α-cristobalite SiO2(101) slab with 4.9 single Si–OH groups per square nanometer of surface, reaction O-SiH(NMe2)2* + tBuOH → O-SiH(NMe2)(OtBu)* + HNMe2 (co-reactant's ligand exchange; following O-H* + SiH(NMe2)3 → O-SiH(NMe2)2* + HNMe2; the grafted Si is bonded to one O of the surface), computational cell spanning 1.63 nm^2
functional: rev-vdW-DF2//r²SCAN+rVV10
remark: not checked against measurements
adsorption energy before reaction (negative if bound): -0.82 eV
reaction energy (from the separated reactants to the separated products): -0.37 eV
reaction energy (from the separated reactants to the separated products, at the best site found): -0.56 eV
reaction energy (from the separated reactants to the adsorbed products, before desorption): -0.73 eV
desorption energy of the gaseous product: 0.36 eV

clean germanium (111) surface with a 2×2 array of adatoms, reaction InCl3(g) → InCl2* + Cl* (dissociative adsorption; InCl2 goes to the Ge rest atom and Cl to the Ge adatom) at an adatom and the nearest rest atom (bare Ge and bare Ge), 1.66 nm² simulation cell
functional: rev-vdW-DF2//r²SCAN+rVV10
remark: not checked against measurements
adsorption energy before reaction (negative if bound): -1.86 eV
reaction energy (from the separated reactants to the product): -1.51 eV

surface-fluorinated wurtzite ZnO(10-10), θ(F) = 11.9 nm⁻², ligand transfer F* + BCl3 → Cl* + BFCl2, which hands Cl to a top Zn atom (originally bonded to 4 F and 1 O; already with 1 Cl in place of as many F), in-plane supercell area: 1.34 nm2
functional: rev-vdW-DF2//r²SCAN+rVV10
remark: not checked against measurements; the surface is metastable, as it has a lower form
adsorption energy before reaction (negative if bound): -0.33 eV
reaction energy (from the separated reactants to the separated products): -0.98 eV
reaction energy (from the separated reactants to the adsorbed products, before desorption): -1.26 eV
desorption energy of the gaseous product: 0.28 eV

hydroxylated monoclinic ZrO2 (-111) with terminal OH, bridging OH and H2O densities of 2.3, 2.3 and 2.3 nm⁻² respectively, reaction O-H* + Sn(NMe2)4 → O-Sn(NMe2)3* + HNMe2 (first ligand exchange), 1.33 nm² simulation cell
functional: r²SCAN+rVV10
remark: not checked against measurements
adsorption energy before reaction (negative if bound): -1.39 eV
reaction energy (from the separated reactants to the separated products): -0.36 eV
reaction energy (from the separated reactants to the separated products, at the best site found): -1.65 eV
reaction energy (from the separated reactants to the adsorbed products, before desorption): -1.42 eV
desorption energy of the gaseous product: 1.07 eV

GaF3(01-12) + 1 GaF3 unit, ligand transfer F* + Si(CH3)4 → CH3* + SiF(CH3)3, which hands CH3 to the added Ga atom (originally bonded to 6 F), in-plane supercell area: 2.01 nm2
functional: HSE06-D3(BJ)//r²SCAN+rVV10
remark: not checked against measurements
adsorption energy before reaction (negative if bound): -0.94 eV
reaction energy (from the separated reactants to the separated products, in the surface's lowest form found): -1.16 eV

amorphous Si2N2O terminated with 1.7 NH2, 3.4 OH and 3.4 NH groups per nm², etch step (*N)(*O)2Si(NH2) + H2O(g) → (*N)(*O)2Si(OH) + NH3(g) (H2O replacing NH2), fourfold-coordinated Si, initially 1.63/1.64 Å from its O neighbors and 1.71/1.72 Å from its N neighbors, 1.71 Å bond dissociates, 1.18 nm² simulation cell
functional: rev-vdW-DF2//r²SCAN+rVV10
remark: not checked against measurements; one patch of a glass that a learned potential made; one site of one small amorphous model; the surface is metastable, as it has a lower form
adsorption energy before reaction (negative if bound): -0.83 eV
reaction energy (from the separated reactants to the separated products, at the best site found): -0.45 eV

Pt(111), with a quarter layer of O in fcc hollows (2×2), etch step HCl(g) → Cl (on 1 Pt) + H (on 1 O) (HCl splitting its H-Cl bond, starting over Pt and O), 1.07 nm² cell
functional: r²SCAN+rVV10
remark: not checked against measurements; its electronic state is in doubt
adsorption energy before reaction (negative if bound): -0.46 eV
reaction energy (from the separated reactants to the product): -1.01 eV

otherwise clean GaN(10-10) at ε_∥ = −1.5%, reaction NH3(g) + CH3* → NH2* + CH4(g) (exchange with a surface group; the molecule's H atom bonds to the surface group's C atom, and the rest of the molecule stays on the surface) at a surface Ga atom, next to an H-covered N atom, in-plane cell area 1.28 nm²
functional: r²SCAN+rVV10
remark: not checked against measurements
adsorption energy before reaction (negative if bound): -1.73 eV
reaction energy (from the separated reactants to the separated products): -0.47 eV
reaction energy (from the separated reactants to the adsorbed products, before desorption): -0.78 eV
desorption energy of the gaseous product: 0.30 eV

Si(111) with one F on each top Si atom, etch step (*Si)SiF3 + Br(g) → *Si• + SiBrF3(g) (Br• breaking the last Si-Si back bond; once the site has reacted with 2 F2), in-plane supercell area: 1.15 nm2
functional: HSE06-D3(BJ)//r²SCAN+rVV10 with a CCSD(T) cluster correction
remark: not checked against measurements; an adsorbed atom starts beneath the surface; without the halogen atom's spin-orbit coupling
adsorption energy before reaction (negative if bound): -0.10 eV
reaction energy (from the separated reactants to the separated products): -2.17 eV

(110) MgF2, ligand transfer F* + SiHCl(CH3)2 → H* + SiFCl(CH3)2, which hands H to a top Mg atom (originally bonded to 5 F), in-plane supercell area: 1.58 nm2
functional: r²SCAN+rVV10
remark: not checked against measurements
adsorption energy before reaction (negative if bound): -1.01 eV
reaction energy (from the separated reactants to the adsorbed products, before desorption): 0.57 eV

clean GaSb(110), reaction NH2N(CH3)2(g) → NH2* + N(CH3)2* (dissociative adsorption; NH2 goes to the Sb atom and N(CH3)2 to the Ga atom) at two bonded surface atoms (bare Ga and bare Sb), 1.58 nm² cell
functional: RPBE//r²SCAN+rVV10
remark: not checked against measurements
adsorption energy before reaction (negative if bound): -0.44 eV
reaction energy (from the separated reactants to the product): -0.33 eV

chlorinated monoclinic HfO2(-111), with 9.2 Cl per nm², ligand transfer Cl* + Hdmae → dmae* + HCl (dmae = 2-dimethylaminoethoxide), which hands dmae to a top Hf atom (originally bonded to 4 O and 3 Cl), 1.31 nm² cell
functional: rev-vdW-DF2//r²SCAN+rVV10
remark: not checked against measurements; includes the strain of a crowded layer
adsorption energy before reaction (negative if bound): -0.64 eV

clean alpha-Al2O3 (0001), etch step PF3(g) → F (on 1 Al) + PF2 (on 1 Al and 1 O), with the surface's Al-O parted (PF3 breaking its P-F bond), lateral cell size: 1.37 nm²
functional: r²SCAN+rVV10
remark: not checked against measurements
adsorption energy before reaction (negative if bound): -0.83 eV
reaction energy (from the separated reactants to the product): -2.07 eV

N-adatom 2×2 surface of AlN(0001), covered with H, reaction GeH4(g) + H* → GeH3* + H2(g) (exchange with a surface group; the molecule's H atom bonds to the surface group's H atom, and the rest of the molecule stays on the surface) at a surface N adatom, 1.00 nm² simulation cell
functional: r²SCAN+rVV10
remark: not checked against measurements
adsorption energy before reaction (negative if bound): -0.24 eV

(100) LiF, ligand transfer F* + Ga(NMe2)3 → NMe2* + GaF(NMe2)2, which hands NMe2 to a top Li atom (originally bonded to 5 F), in-plane supercell area: 1.18 nm2
functional: RPBE//r²SCAN+rVV10
remark: not checked against measurements
adsorption energy before reaction (negative if bound): 0.61 eV
reaction energy (from the separated reactants to the separated products, in the surface's lowest form found): 2.25 eV

(110) CuCl, ligand transfer Cl* + Sn(acac)2 → acac* + SnCl(acac), which hands acac to a top Cu atom (originally bonded to 3 Cl), in-plane supercell area: 1.60 nm2
functional: r²SCAN+rVV10
remark: not checked against measurements; the whole slab distorted, so it may not be the real surface
adsorption energy before reaction (negative if bound): -1.40 eV
reaction energy (from the separated reactants to the adsorbed products, before desorption): -0.60 eV
reaction energy (from the separated reactants to the separated products, in the surface's lowest form found): 0.16 eV